Calculated properties

## NaBO2 (C2/c)
HSE06+D3 results
mean bond length between the Na site and its 2 nearest neighbours: 2.267 angstrom